## HfTi3C4 in Pm-3m
r2SCAN results
a* − b*: -1.0

## D023 MnPd3(114)
r2SCAN results
E_surf: 1.51 J/m^2